r2SCAN meta-GGA predicts that LaEuScZrO6 (space group Pc) (remark: the magnetic order is undecided) has a maximum local moment m_max of 6.67 Bohr magnetons, a magnetisation μ0M of 0.60 T and an energy of the lowest non-ferromagnetic order relative to the ferromagnetic state of 0.0 meV per magnetic atom.
r2SCAN+U+rVV10 gives InCrF5 (space group C2/c) (remark: the magnetic order is undecided) a maximum local moment m_max of 3.04 Bohr magnetons, a magnetisation μ0M of 0.46 T and an energy of the lowest non-ferromagnetic order relative to the ferromagnetic state of 0.0 meV per magnetic atom.
r2SCAN meta-GGA predicts that CuO (cupric oxide) (space group I4/mmm) has a maximum local moment m_max of 0.56 Bohr magnetons, a magnetisation μ0M of 0.00 T and an energy of the lowest non-ferromagnetic order relative to the ferromagnetic state of -126 meV per magnetic atom. In the lab, CuO (C2/c) shows an ordered moment of 0.65 μB (for Cu).
r2SCAN+U gives strontium cobalt oxide (Sr2CoO4) (space group P21) a maximum local moment m_max of 2.94 Bohr magnetons, a magnetisation μ0M of 0.00 T and an energy of the lowest non-ferromagnetic order relative to the ferromagnetic state of -9 meV per magnetic atom.
r2SCAN meta-GGA predicts that lithium cobalt tin sulfide (Li2Co2SnS5) (space group C2) has a maximum local moment m_max of 2.24 Bohr magnetons, a magnetisation μ0M of 0.00 T and an energy of the lowest non-ferromagnetic order relative to the ferromagnetic state of -88 meV per magnetic atom.
r2SCAN meta-GGA gives BaLaTiMoO6 (space group C2/m) a maximum local moment m_max of 1.36 Bohr magnetons, a magnetisation μ0M of 0.00 T and an energy of the lowest non-ferromagnetic order relative to the ferromagnetic state of -112.2 meV per magnetic atom.
r2SCAN+U predicts that cesium iron titanium oxide (Cs2FeTiO4) (space group I-4) has a maximum local moment m_max of 3.31 Bohr magnetons, a magnetisation μ0M of 0.00 T and an energy of the lowest non-ferromagnetic order relative to the ferromagnetic state of -1.1 meV per magnetic atom.
r2SCAN+U gives lithium iron ruthenium oxide (LiFe4RuO8) (space group C2/m) a maximum local moment m_max of 3.91 Bohr magnetons, a magnetisation μ0M of 0.08 T and an energy of the lowest non-ferromagnetic order relative to the ferromagnetic state of -178 meV per magnetic atom.
PBE+U predicts that MnF3 (manganese(III) fluoride) (space group R-3) has a maximum local moment m_max of 4.07 Bohr magnetons, a magnetisation μ0M of 0.81 T and an energy of the lowest non-ferromagnetic order relative to the ferromagnetic state of 52 meV per magnetic atom. Experiment gives MnF3 (monoclinic, C2/c) an ordered moment of 4 μB (for Mn, neutron diffraction).
r2SCAN+U gives K3FeO4 (potassium ferrate(V)) (space group P212121) a maximum local moment m_max of 2.33 Bohr magnetons, a magnetisation μ0M of 0.26 T and an energy of the lowest non-ferromagnetic order relative to the ferromagnetic state of 2 meV per magnetic atom.
r2SCAN+rVV10 predicts that MnRh2TeSe3 (space group R-3m) has a maximum local moment m_max of 4.08 Bohr magnetons, a magnetisation μ0M of 0.00 T and an energy of the lowest non-ferromagnetic order relative to the ferromagnetic state of -91 meV per magnetic atom.
r2SCAN meta-GGA predicts that lanthanum cobalt nitride (La3Co2N4) (space group I4/mmm) has a maximum local moment m_max of 1.36 Bohr magnetons, a magnetisation μ0M of 0.00 T, an unsigned degree of spin polarisation at EF of 0.0 % and an energy of the lowest non-ferromagnetic order relative to the ferromagnetic state of -138 meV per magnetic atom.
r2SCAN+U gives sodium nickel fluoride (Na2NiF5) (space group C2/c) a maximum local moment m_max of 0.92 Bohr magnetons, a magnetisation μ0M of 0.00 T and an energy of the lowest non-ferromagnetic order relative to the ferromagnetic state of -19.5 meV per magnetic atom.
r2SCAN+U+rVV10 predicts that potassium iron chloride (K3FeCl5) (space group C2/c) (remark: the magnetic order is undecided) has a maximum local moment m_max of 3.60 Bohr magnetons, a magnetisation μ0M of 0.21 T and an energy of the lowest non-ferromagnetic order relative to the ferromagnetic state of 0.0 meV per magnetic atom.
r2SCAN meta-GGA predicts that calcium cobalt nitride (CaCoN) (space group P42/mmc) has a maximum local moment m_max of 1.40 Bohr magnetons, a magnetisation μ0M of 0.00 T and an energy of the lowest non-ferromagnetic order relative to the ferromagnetic state of -241 meV per magnetic atom.
r2SCAN+U gives thorium vanadium oxide (ThVO4) (space group P4/nmm) a maximum local moment m_max of 0.70 Bohr magnetons, a magnetisation μ0M of 0.00 T and an energy of the lowest non-ferromagnetic order relative to the ferromagnetic state of -13 meV per magnetic atom.
r2SCAN+rVV10 predicts that NeMoI3 (space group P-6) has a maximum local moment m_max of 2.02 Bohr magnetons and a magnetisation μ0M of 0.00 T.
r2SCAN meta-GGA predicts that CoFe2V3O8 (space group R-3m) (remark: the magnetic order is undecided) has a maximum local moment m_max of 3.48 Bohr magnetons and an unsigned degree of spin polarisation at EF of 23 %.
DFT (PBE) predicts that scandium manganese silicide (Sc4MnSi4) (space group C2/m) has a maximum local moment m_max of 1.92 Bohr magnetons, a magnetisation μ0M of 0.00 T, an unsigned degree of spin polarisation at EF of 0.0 % and an energy of the lowest non-ferromagnetic order relative to the ferromagnetic state of -48 meV per magnetic atom.
r2SCAN meta-GGA gives Na5Bi4Se9 (space group C2/m) (remark: the magnetic order is undecided) a maximum local moment m_max of 0.09 Bohr magnetons, a magnetisation μ0M of 0.01 T, an unsigned degree of spin polarisation at EF of 12 % and an energy of the lowest non-ferromagnetic order relative to the ferromagnetic state of 3 meV per magnetic atom.
DFT (PBE) gives intermetallic Mn2IrPt (space group I4/mmm) a maximum local moment m_max of 3.24 Bohr magnetons, a magnetisation μ0M of 0.00 T, an unsigned degree of spin polarisation at EF of 0.0 % and an energy of the lowest non-ferromagnetic order relative to the ferromagnetic state of -388 meV per magnetic atom.
r2SCAN meta-GGA predicts that magnesium manganese iron arsenide (Mg3Mn3Fe10As8) (space group P4mm) has a maximum local moment m_max of 4.12 Bohr magnetons, a magnetisation μ0M of 0.50 T, an unsigned degree of spin polarisation at EF of 32 % and an energy of the lowest non-ferromagnetic order relative to the ferromagnetic state of -72.1 meV per magnetic atom.
r2SCAN meta-GGA gives sodium iron oxide (NaFe5O8) (space group R3m) a maximum local moment m_max of 3.83 Bohr magnetons, a magnetisation μ0M of 0.77 T and an energy of the lowest non-ferromagnetic order relative to the ferromagnetic state of -273 meV per magnetic atom.
r2SCAN+U predicts that thallium nickel cobalt chloride (Tl2NiCoCl6) (space group Pmma) has a maximum local moment m_max of 2.64 Bohr magnetons, a magnetisation μ0M of 0.00 T and an energy of the lowest non-ferromagnetic order relative to the ferromagnetic state of -99 meV per magnetic atom.
r2SCAN+U predicts that CoSO4 (space group I-4) has a maximum local moment m_max of 2.54 Bohr magnetons, a magnetisation μ0M of 0.00 T and an energy of the lowest non-ferromagnetic order relative to the ferromagnetic state of -1 meV per magnetic atom. In the lab, CoSO4 (β, Pnma) shows an ordered moment of 3.84 μB (for Co, 4.2 K, neutron diffraction).
r2SCAN+U predicts that rubidium cobalt oxide (Rb4Co3O8) (space group P-4) (remark: the magnetic order is undecided) has a maximum local moment m_max of 2.70 Bohr magnetons, a magnetisation μ0M of 0.00 T, an unsigned degree of spin polarisation at EF of 0.0 % and an energy of the lowest non-ferromagnetic order relative to the ferromagnetic state of -136 meV per magnetic atom.
r2SCAN+U predicts that LiFeO2 (lithium iron(III) oxide) (space group P-421m) has a maximum local moment m_max of 3.91 Bohr magnetons, a magnetisation μ0M of 0.00 T and an energy of the lowest non-ferromagnetic order relative to the ferromagnetic state of -193 meV per magnetic atom. In experiments on LiFeO2 (tetragonal, I41/amd), the ordered moment is 4.5 μB (for Fe, 77 K).
r2SCAN+U gives thallium cobalt chloride (Tl3CoCl5) (space group I4/mcm) a maximum local moment m_max of 2.58 Bohr magnetons, a magnetisation μ0M of 0.00 T and an energy of the lowest non-ferromagnetic order relative to the ferromagnetic state of -1 meV per magnetic atom.
r2SCAN meta-GGA gives EuGdN2 (space group P4/nmm) a maximum local moment m_max of 6.90 Bohr magnetons, a magnetisation μ0M of 0.00 T and an unsigned degree of spin polarisation at EF of 0.0 %.
r2SCAN+U gives lithium cobalt iron oxide (Li3CoFeO5) (space group C2) (remark: the magnetic order is undecided) a maximum local moment m_max of 3.84 Bohr magnetons, a magnetisation μ0M of 0.56 T and an energy of the lowest non-ferromagnetic order relative to the ferromagnetic state of 0.0 meV per magnetic atom.
r2SCAN meta-GGA gives cobalt zinc hydride (Co3ZnH) (space group Pm-3m) a maximum local moment m_max of 1.43 Bohr magnetons, a magnetisation μ0M of 1.04 T, an unsigned degree of spin polarisation at EF of 83 % and an energy of the lowest non-ferromagnetic order relative to the ferromagnetic state of 31 meV per magnetic atom.
r2SCAN meta-GGA predicts that ZrMnAs (space group P4/nmm) has a maximum local moment m_max of 2.63 Bohr magnetons, a magnetisation μ0M of 0.57 T, an unsigned degree of spin polarisation at EF of 1 % and an energy of the lowest non-ferromagnetic order relative to the ferromagnetic state of 13.2 meV per magnetic atom.